crystal	symmetry	theory	total energy with respect to the Pmc21-ordered phase [meV/atom]
SnGeSe₂	Cm	rev-vdW-DF2	1.830
Hg₂SSe	P3m1	PET-OMat-S+D3(BJ) (machine-learned potential)	3.848